Relaxed structures from a DFT study of Cu on Al's site at the Al core of the 30° Shockley partial in AlP (F-43m)

They can include metastable forms and reference structures, such as a clean host or a free molecule. Learned potentials proposed many of the starting structures, and made any amorphous part.

The defect in the dipole's cell (Al287CuP288, charge +3, net moment 1 μB), relaxed in r2SCAN:
576
Lattice="20.7067 -18.9869 0.9243 19.6401 18.9869 -0.847 0 0 15.4947" pbc="T T T"
P 12.065 9.08 -0.357
Al 14.316 9.866 -0.254
Al 27.743 9.863 -0.307
P 16.598 5.924 -0.193
P 23.318 5.915 -0.153
Al 18.838 6.705 -0.159
Al 25.538 6.715 -0.203
P 18.814 9.076 -0.186
P 25.518 9.075 -0.224
Al 21.05 9.86 -0.178
P 21.054 12.231 -0.158
P 14.34 12.252 -0.247
Al 16.595 13.027 -0.173
Al 23.286 13.018 -0.183
P 21.156 2.753 -0.065
Al 23.373 3.549 -0.079
Al 16.665 3.557 -0.121
P 16.653 15.406 -0.104
P 23.308 15.388 -0.118
Al 18.912 16.205 -0.074
Al 14.697 0.402 0.047
P 12.534 -0.447 0.128
P 19.062 -0.4 0.064
P 25.792 -0.403 0.102
Al 21.286 0.387 0.062
Al 27.986 0.445 0.142
P 16.965 -3.556 0.197
P 23.71 -3.561 0.215
Al 19.192 -2.768 0.172
Al 12.558 -2.82 0.27
Al 25.944 -2.772 0.264
P 28.294 -6.708 0.387
Al 10.361 -6.08 0.44
P 10.398 -3.757 0.446
P 30.557 -3.469 0.412
Al 30.534 -5.884 0.482
P 8.105 -6.771 0.563
Al 5.885 -2.799 0.67
Al 32.832 -2.716 0.715
P 5.931 -0.416 0.802
Al 3.776 0.426 0.899
P 39.789 -0.404 0.985
P 33.059 -0.324 0.951
Al 37.575 0.403 1.026
P 4.09 2.781 1.142
Al 6.367 3.547 1.216
P 6.421 5.921 1.322
Al 33.325 3.61 1.365
P 33.354 5.968 1.429
Cu 31.105 0.535 1.542
Al 8.682 6.677 1.502
P 9.253 -0.596 1.606
P 11.03 2.711 1.608
P 31.124 2.806 1.594
Al 28.878 6.761 1.613
P 28.874 9.112 1.618
Al 10.941 9.886 1.559
Al 13.27 3.544 1.728
P 13.214 5.917 1.653
P 26.668 5.939 1.73
Al 15.461 6.706 1.729
P 15.446 9.082 1.694
Al 17.692 9.863 1.747
Al 24.398 9.861 1.721
P 24.396 12.226 1.739
P 17.796 2.76 1.84
Al 26.695 3.579 1.801
P 19.964 5.916 1.788
Al 22.194 6.705 1.782
P 22.169 9.072 1.757
P 17.708 12.238 1.765
Al 19.951 13.026 1.787
Al 22.242 16.204 1.843
P 24.499 2.755 1.866
Al 20.027 3.548 1.859
P 20.001 15.4 1.855
P 15.727 -0.399 2.038
P 22.426 -0.41 2.012
Al 11.359 0.382 1.981
Al 17.948 0.395 2.001
Al 24.637 0.39 2.01
P 18.099 -16.214 2.084
Al 20.34 -15.411 2.059
P 20.397 -13.041 2.148
P 20.328 -3.561 2.117
Al 15.854 -2.767 2.137
Al 22.559 -2.778 2.131
P 29.139 -0.313 2.102
Al 22.642 -12.252 2.164
Al 15.951 -12.234 2.201
P 15.942 -9.871 2.236
P 22.661 -9.877 2.199
Al 18.179 -9.083 2.196
Al 24.907 -9.095 2.248
P 18.152 -6.715 2.186
P 24.902 -6.713 2.228
Al 20.387 -5.931 2.176
P 13.637 -3.572 2.229
P 27.12 -3.534 2.228
Al 13.678 -5.941 2.263
Al 27.147 -5.926 2.301
Al 9.226 -2.901 2.296
Al 29.361 -2.7 2.293
P 29.409 -9.915 2.388
Al 11.47 -9.104 2.368
P 11.457 -6.748 2.401
P 31.665 -6.7 2.438
Al 6.984 -5.985 2.51
Al 33.92 -5.932 2.598
P 7 -3.621 2.558
Al 7.241 0.392 2.614
P 33.968 -3.535 2.653
Al 36.247 -2.775 2.756
P 2.744 -0.408 2.844
P 36.415 -0.399 2.935
Al 0.537 0.405 2.882
Al 34.219 0.446 2.912
P 7.545 2.713 3.138
P 34.414 2.791 3.268
Al 32.246 6.748 3.385
Al 9.827 3.455 3.481
Al 29.99 3.634 3.502
P 9.819 5.852 3.466
P 30.01 5.983 3.524
P 12.065 9.077 3.516
Al 12.063 6.685 3.568
P 25.524 9.086 3.65
Al 14.313 9.868 3.617
Al 27.75 9.883 3.566
P 14.334 12.256 3.621
P 14.407 2.752 3.704
P 27.815 2.787 3.745
P 16.593 5.916 3.681
P 23.323 5.919 3.721
Al 18.834 6.703 3.716
Al 25.541 6.724 3.668
P 18.814 9.076 3.688
Al 21.052 9.864 3.695
P 21.065 12.238 3.715
Al 16.589 13.026 3.699
Al 23.301 13.03 3.69
P 21.161 2.755 3.808
Al 16.653 3.544 3.757
Al 23.376 3.554 3.793
P 16.642 15.405 3.765
P 23.356 15.406 3.754
Al 18.897 16.201 3.799
P 19.093 -0.404 3.935
Al 14.541 0.392 3.94
Al 21.306 0.39 3.936
Al 27.917 0.429 3.95
P 21.436 -16.211 3.99
Al 17.008 -15.4 4.034
Al 23.687 -15.415 4.01
Al 19.204 -2.772 4.046
P 12.281 -0.411 4.047
P 25.742 -0.415 3.986
P 17.049 -13.034 4.124
P 23.753 -13.044 4.104
Al 19.288 -12.242 4.092
P 19.293 -9.873 4.129
Al 21.534 -9.089 4.132
P 21.514 -6.717 4.12
Al 17.035 -5.931 4.126
P 16.982 -3.564 4.069
P 23.701 -3.567 4.088
Al 12.494 -2.776 4.149
Al 25.935 -2.782 4.132
Al 26.004 -12.263 4.174
P 26.033 -9.883 4.197
Al 14.831 -9.089 4.184
P 14.808 -6.727 4.182
Al 23.754 -5.94 4.151
P 12.603 -9.89 4.269
Al 28.283 -9.105 4.302
P 28.293 -6.71 4.259
Al 10.308 -5.918 4.322
Al 30.535 -5.897 4.347
P 10.259 -3.514 4.334
P 30.557 -3.484 4.269
P 8.098 -6.743 4.438
Al 5.96 -2.796 4.539
Al 32.837 -2.783 4.595
P 6.222 -0.42 4.63
Al 3.957 0.392 4.748
P 33.083 -0.394 4.852
P 39.74 -0.408 4.863
Al 37.54 0.409 4.892
P 4.12 2.761 5.007
Al 6.386 3.536 5.072
Al 33.365 3.648 5.226
P 6.428 5.913 5.184
Al 31.077 0.636 5.271
P 33.361 5.992 5.308
Al 8.685 6.676 5.369
Al 10.94 9.883 5.432
P 10.987 2.681 5.508
P 31.123 2.92 5.452
P 13.203 5.898 5.53
Al 28.88 6.752 5.476
P 28.876 9.105 5.483
Al 13.246 3.519 5.611
P 26.667 5.942 5.603
Al 15.452 6.698 5.601
P 15.441 9.077 5.565
P 22.168 9.071 5.63
Al 17.689 9.86 5.619
Al 24.397 9.858 5.594
P 17.706 12.238 5.635
P 24.392 12.221 5.618
P 17.8 2.76 5.71
P 24.496 2.757 5.743
Al 20.029 3.549 5.731
Al 26.69 3.584 5.669
P 19.965 5.916 5.66
Al 22.194 6.704 5.655
Al 19.95 13.026 5.656
P 20.003 15.402 5.72
Al 22.245 16.208 5.702
P 15.742 -0.406 5.849
Al 17.957 0.395 5.844
Al 20.331 -15.409 5.934
P 22.418 -0.41 5.9
P 29.124 -0.39 5.928
Al 24.625 0.395 5.901
P 18.087 -16.211 5.957
P 20.391 -13.04 6.022
Al 22.635 -12.248 6.038
P 20.329 -3.56 5.997
Al 15.854 -2.772 5.993
Al 22.559 -2.778 6.009
Al 15.957 -12.221 6.075
P 15.946 -9.862 6.115
P 22.656 -9.876 6.072
Al 18.181 -9.078 6.072
Al 24.902 -9.098 6.124
P 18.153 -6.712 6.066
P 24.896 -6.72 6.102
Al 13.682 -5.948 6.118
Al 20.388 -5.93 6.053
P 13.638 -3.581 6.06
P 27.11 -3.554 6.098
Al 11.24 0.372 6.066
Al 11.471 -9.11 6.204
P 11.459 -6.755 6.204
Al 27.14 -5.94 6.175
Al 29.355 -2.775 6.156
P 29.409 -9.917 6.259
P 31.664 -6.705 6.31
Al 6.98 -5.995 6.398
Al 9.199 -2.896 6.398
Al 33.923 -5.95 6.479
P 6.979 -3.635 6.472
P 33.972 -3.559 6.54
Al 36.249 -2.788 6.633
P 2.761 -0.4 6.65
Al 0.545 0.405 6.715
Al 7.121 0.413 6.702
P 36.414 -0.408 6.817
Al 34.238 0.452 6.83
P 7.507 2.749 7.033
P 9.209 -0.588 7.077
P 34.406 2.797 7.142
P 9.811 5.865 7.342
Al 32.246 6.78 7.262
Al 9.803 3.475 7.368
Al 29.977 3.666 7.411
P 30.013 6.003 7.403
Al 12.06 6.687 7.442
P 12.065 9.078 7.39
Al 27.745 9.86 7.439
Al 25.538 6.717 7.545
P 25.518 9.076 7.524
Al 14.316 9.863 7.493
P 14.339 12.248 7.5
P 14.431 2.757 7.574
P 27.819 2.792 7.613
Al 16.665 3.557 7.627
P 16.597 5.925 7.553
P 23.319 5.916 7.596
Al 18.837 6.706 7.588
P 18.813 9.076 7.56
Al 21.05 9.86 7.569
P 21.054 12.231 7.589
Al 16.594 13.025 7.573
Al 23.286 13.017 7.564
P 16.653 15.405 7.641
P 23.309 15.387 7.628
P 21.155 2.754 7.684
Al 23.371 3.552 7.67
Al 18.912 16.205 7.672
P 19.06 -0.4 7.815
P 25.785 -0.412 7.849
Al 14.697 0.402 7.795
Al 21.283 0.388 7.816
Al 27.96 0.448 7.829
P 21.44 -16.212 7.855
Al 17.009 -15.398 7.91
Al 23.694 -15.418 7.871
P 16.965 -3.555 7.945
Al 19.192 -2.767 7.92
P 12.535 -0.447 7.876
P 17.048 -13.033 7.998
P 23.754 -13.046 7.968
Al 26.009 -12.274 8.041
Al 19.288 -12.242 7.967
P 19.296 -9.873 8.004
Al 21.535 -9.089 8.008
P 21.518 -6.717 7.995
Al 17.026 -5.923 8
Al 23.757 -5.939 8.026
P 23.708 -3.564 7.962
Al 12.558 -2.821 8.017
Al 25.943 -2.785 8.008
P 12.587 -9.852 8.145
P 26.033 -9.892 8.068
Al 14.824 -9.075 8.059
P 14.794 -6.711 8.059
P 28.29 -6.717 8.133
P 30.554 -3.495 8.147
Al 28.283 -9.112 8.176
Al 10.362 -6.081 8.187
Al 30.534 -5.911 8.223
P 10.399 -3.758 8.193
P 8.106 -6.774 8.31
Al 5.886 -2.799 8.417
Al 32.835 -2.797 8.474
P 5.933 -0.417 8.549
Al 3.778 0.426 8.644
P 33.068 -0.4 8.735
P 39.779 -0.403 8.73
Al 37.565 0.406 8.767
P 4.09 2.78 8.889
Al 6.368 3.546 8.963
Al 33.368 3.658 9.109
P 6.42 5.919 9.069
P 33.362 5.998 9.176
Al 8.681 6.675 9.25
Al 31.102 0.641 9.284
P 31.126 2.928 9.342
Al 10.94 9.879 9.308
P 9.253 -0.597 9.353
P 11.03 2.711 9.356
P 13.214 5.917 9.401
Al 28.882 6.758 9.361
P 15.445 9.082 9.442
P 28.877 9.108 9.365
Al 13.269 3.544 9.475
P 19.963 5.917 9.535
P 26.671 5.94 9.477
Al 15.46 6.705 9.476
Al 22.193 6.706 9.53
P 22.169 9.073 9.505
Al 17.691 9.862 9.494
Al 24.399 9.861 9.468
P 17.707 12.237 9.511
P 24.397 12.227 9.487
Al 19.951 13.025 9.533
P 17.796 2.761 9.587
P 24.502 2.755 9.613
Al 20.026 3.549 9.608
Al 26.695 3.583 9.551
P 20.002 15.4 9.601
Al 22.243 16.203 9.589
Al 11.359 0.382 9.729
P 18.091 -16.213 9.83
Al 20.337 -15.412 9.805
P 15.726 -0.398 9.786
P 22.435 -0.408 9.762
P 29.124 -0.394 9.812
Al 17.947 0.397 9.75
Al 24.646 0.393 9.766
P 20.394 -13.042 9.895
Al 22.639 -12.254 9.911
Al 15.96 -12.218 9.948
P 22.658 -9.88 9.946
Al 18.183 -9.077 9.943
P 18.155 -6.711 9.934
Al 20.389 -5.928 9.924
P 20.331 -3.558 9.864
Al 15.854 -2.767 9.885
Al 22.562 -2.777 9.88
P 15.947 -9.859 9.983
Al 24.903 -9.101 9.995
P 24.896 -6.721 9.976
Al 13.679 -5.94 10.011
Al 27.14 -5.943 10.05
P 13.637 -3.572 9.976
P 27.11 -3.556 9.975
Al 9.226 -2.902 10.044
Al 29.356 -2.784 10.039
P 29.407 -9.919 10.136
Al 11.472 -9.103 10.115
P 11.458 -6.747 10.149
P 31.664 -6.708 10.188
Al 6.985 -5.987 10.258
P 7 -3.622 10.305
Al 33.924 -5.953 10.354
P 33.973 -3.561 10.416
Al 7.242 0.392 10.361
Al 36.25 -2.79 10.506
P 2.746 -0.408 10.588
Al 0.541 0.406 10.623
P 36.417 -0.408 10.682
Al 34.242 0.457 10.716
P 7.545 2.713 10.885
P 34.407 2.804 11.02
Al 32.252 6.758 11.143
Al 9.827 3.455 11.229
P 9.819 5.852 11.214
Al 29.98 3.66 11.313
P 30.014 5.996 11.284
Al 12.063 6.685 11.317
P 12.064 9.077 11.267
Al 27.752 9.88 11.314
P 16.592 5.917 11.429
Al 25.542 6.723 11.418
P 18.814 9.076 11.435
P 25.525 9.085 11.397
Al 14.314 9.863 11.369
Al 21.052 9.865 11.443
P 14.336 12.249 11.377
Al 16.591 13.022 11.447
Al 23.301 13.03 11.437
P 14.406 2.753 11.452
P 27.82 2.787 11.491
Al 16.652 3.545 11.504
Al 23.377 3.554 11.542
P 23.324 5.92 11.468
Al 18.833 6.704 11.463
P 21.065 12.238 11.462
P 16.646 15.4 11.514
P 23.356 15.407 11.501
Al 18.901 16.2 11.545
P 21.162 2.756 11.555
P 21.435 -16.21 11.734
P 19.096 -0.403 11.682
P 25.785 -0.412 11.725
Al 14.54 0.393 11.688
Al 21.31 0.391 11.685
Al 27.965 0.443 11.725
Al 17.012 -15.395 11.784
Al 23.688 -15.415 11.756
Al 19.289 -12.24 11.84
P 16.983 -3.562 11.817
P 23.707 -3.563 11.836
Al 19.206 -2.77 11.794
P 12.28 -0.411 11.795
P 17.048 -13.029 11.871
P 23.752 -13.044 11.851
Al 26.004 -12.264 11.921
P 19.294 -9.871 11.877
P 26.032 -9.885 11.944
Al 14.833 -9.084 11.933
Al 21.535 -9.087 11.88
P 14.809 -6.723 11.931
P 21.516 -6.715 11.868
Al 17.037 -5.929 11.873
Al 23.756 -5.938 11.9
Al 12.494 -2.776 11.896
Al 25.943 -2.784 11.885
P 12.605 -9.884 12.019
P 28.291 -6.713 12.009
P 30.557 -3.49 12.027
Al 28.283 -9.107 12.051
Al 10.308 -5.918 12.07
Al 30.536 -5.905 12.1
P 10.259 -3.514 12.082
P 8.099 -6.745 12.185
Al 5.96 -2.796 12.286
Al 32.84 -2.789 12.352
P 6.222 -0.42 12.377
Al 3.958 0.393 12.494
P 33.076 -0.396 12.616
P 39.754 -0.41 12.603
Al 37.56 0.412 12.636
P 4.12 2.762 12.754
Al 6.386 3.536 12.82
P 6.429 5.914 12.932
Al 33.371 3.652 13.002
P 33.364 5.995 13.063
Al 8.685 6.678 13.117
P 31.132 2.926 13.236
Al 28.88 6.753 13.238
P 28.876 9.105 13.236
Al 10.94 9.888 13.182
Al 31.139 0.636 13.306
P 10.986 2.682 13.256
P 13.203 5.899 13.279
P 26.668 5.939 13.35
P 15.442 9.075 13.316
Al 24.397 9.858 13.341
Al 13.246 3.519 13.359
Al 26.695 3.581 13.431
P 19.965 5.916 13.407
Al 15.453 6.697 13.351
Al 22.194 6.704 13.402
P 22.168 9.071 13.377
Al 17.689 9.86 13.367
P 17.707 12.237 13.384
P 24.392 12.222 13.365
Al 19.951 13.026 13.404
Al 22.245 16.209 13.45
P 17.801 2.76 13.457
P 24.5 2.755 13.486
Al 20.03 3.549 13.478
P 20.004 15.402 13.468
P 15.742 -0.405 13.596
P 22.433 -0.408 13.641
Al 17.957 0.395 13.59
Al 24.646 0.393 13.646
P 18.091 -16.209 13.703
Al 20.334 -15.407 13.68
P 20.331 -3.558 13.744
Al 15.854 -2.772 13.741
P 29.122 -0.388 13.7
P 20.393 -13.038 13.769
Al 15.96 -12.219 13.827
Al 22.636 -12.246 13.786
P 22.657 -9.874 13.82
Al 18.183 -9.077 13.82
P 18.155 -6.71 13.814
Al 20.389 -5.928 13.801
P 13.638 -3.581 13.808
Al 22.562 -2.776 13.757
Al 11.239 0.372 13.813
P 15.948 -9.859 13.864
Al 24.903 -9.096 13.871
P 24.897 -6.718 13.85
Al 13.682 -5.947 13.867
Al 27.14 -5.937 13.925
P 27.111 -3.552 13.85
Al 29.356 -2.771 13.921
P 29.409 -9.915 14.008
Al 11.471 -9.11 13.956
P 11.459 -6.755 13.953
P 31.663 -6.699 14.066
Al 6.979 -5.994 14.145
Al 9.199 -2.896 14.145
Al 33.922 -5.942 14.231
P 6.978 -3.635 14.219
P 33.973 -3.552 14.295
Al 36.254 -2.788 14.381
P 2.764 -0.399 14.397
Al 7.12 0.413 14.45
Al 0.549 0.406 14.462
P 36.459 -0.414 14.553
Al 34.285 0.429 14.601
P 9.208 -0.588 14.825
P 7.506 2.749 14.781
P 34.422 2.788 14.898
Al 32.242 6.773 15.02
Al 9.803 3.475 15.116
P 9.812 5.866 15.089
Al 29.995 3.645 15.22
P 30.012 5.994 15.162
Al 12.06 6.689 15.19
P 14.431 2.756 15.321
P 27.82 2.789 15.362
P 21.441 -16.211 15.602
Al 23.695 -15.417 15.618
Al 17.013 -15.399 15.662
P 17.052 -13.033 15.746
P 23.756 -13.045 15.716
Al 19.29 -12.241 15.716
P 21.519 -6.716 15.743
Al 17.026 -5.925 15.748
Al 26.01 -12.271 15.789
P 19.297 -9.873 15.752
P 26.036 -9.889 15.816
Al 14.823 -9.078 15.809
Al 21.537 -9.087 15.756
P 14.794 -6.713 15.807
Al 23.759 -5.935 15.774
P 12.586 -9.856 15.895
Al 28.285 -9.105 15.924
